Calculated properties

G0W0@HSE06 predicts that 1T-zirconium(IV) sulfide (on the r2SCAN+rVV10 structure) has a calculated direct band gap of 2.80 eV.